Simulation summary

r2SCAN+rVV10 gives La4 Sb1 Te3 (I4/mmm, tetragonal) a modulus of elasticity in shear of 29.3 GPa, a Young's modulus of 75.6 GPa, a Poisson coefficient of 0.29, a theoretical density of 6.47 g cm⁻³, a bulk modulus (K) of 60.0 GPa and a universal elastic anisotropy index of 3.4.

r2SCAN meta-GGA predicts that Al9 Mg2 Sr3 (Immm, orthorhombic) has a Sr 4d partial density of states at the Fermi level per eV per Sr atom of 0.46 and an Al 3p partial density of states at the Fermi level per eV per Al atom of 0.29.

r2SCAN+rVV10 predicts that Sc(OH)2Cl (P21/m) has an electron mass parallel to the b-axis of 2.0 m_e, an electron effective mass at 2° from c* of 2.6 m_e and a m<sub>e</sub>* at 2° from a of 5.4 m_e.

r2SCAN+rVV10 gives Ba2 Ge1 O1 Sr1 (P4/mmm, tetragonal) a V/N of 28.9 Å³ per atom.

r2SCAN shifted to the HSE06 gap predicts that Al3 Cs2 F12 Na1 (R-3m, rhombohedral) has a long-wavelength index of refraction of 1.42, an electronic contribution to the dielectric constant of 2.01, a real part of the complex refractive index at 589 nm of 1.42, a double refraction at long wavelengths of 0.003, a birefringence at a wavelength of 589 nm of 0.003 and a reciprocal dispersive power of 110.

r2SCAN meta-GGA predicts that Al1 C1 Ta1 Ti1 (P-6m2, hexagonal) has a L* of 71, a redness (a*) of 4, a CIELAB yellow-blue coordinate b* of -1 and a chroma (C*<sub>ab</sub>) of 4.

HSE06 hybrid DFT gives Er1 O4 Ta1 (P2/c, monoclinic) (remark: 4f levels left out) a calculated band gap E<sub>g</sub> of 5.71 eV.

r2SCAN meta-GGA gives B1 Cu3 Pd3 (Fd-3m, cubic) a formation enthalpy of -0.19 eV per atom.

r2SCAN meta-GGA predicts that Co3 Ir1 Sc4 (Pmmm, orthorhombic) has a mean Sc Bader volume of 10.4 Å3, a mean Co Bader volume of 19.8 Å3 and a mean Ir Bader volume of 25.4 Å3.

r2SCAN meta-GGA gives Cu6 Ge1 Se8 Ti1 (F-43m, cubic) an EFG V<sub>zz</sub> (Cu) of -1.00 ×10²¹ V/m², an EFG asymmetry parameter η at the Cu site of 0.07, a Cu quadrupolar coupling magnitude of 5.35 MHz, a highest pure quadrupole resonance frequency of copper of 2.68 MHz, an EFG V<sub>zz</sub> (Ti) of 0.00 ×10²¹ V/m² and an EFG V<sub>zz</sub> (Ge) of 0.00 ×10²¹ V/m².

r2SCAN meta-GGA predicts that Y2Pd2Au (P4/mbm) has a calculated band gap E<sub>g</sub> of 0.00 eV.

r2SCAN+rVV10 predicts that Br6 Cs2 Pb1 Sr1 (P4/mmm, tetragonal) has a mean Cs Bader volume of 45.6 Å3, a mean Sr Bader volume of 18.3 Å3, a mean Pb Bader volume of 23.7 Å3 and a mean Br Bader volume of 45.2 Å3.